Simulation summary

Q: What does transition-state theory on rev-vdW-DF2//r2SCAN+rVV10 (no better than guessing on published processes) give for the initial uptake of bis(ethylcyclopentadienyl)ruthenium after the inhibitor (dimethylamino)trimethylsilane (100 Pa; a full layer wherever it stays) on clean Ru(0001) versus OH/NH-terminated β-Si3N4(0001) (6.0 and 6.0 nm⁻², respectively) (precursor pressure at the surface 10 Pa) (remark: this method missed its lab check on sticking probabilities; first steps on ideal surfaces, not a film's selectivity; the slab has a lower form; this approach missed its lab check on selectivity; uptake on Ru(0001) is rough; uptake on hydroxylated Si3N4 may be too high)?
A: The log10 of the uptake rate on Ru(0001) over that on hydroxylated Si3N4 at 150 °C is 33.7, the log10 of the uptake rate on Ru(0001) over that on hydroxylated Si3N4 at 250 °C is 27.1 and the log10 of the uptake rate on Ru(0001) over that on hydroxylated Si3N4 at 350 °C is 22.6.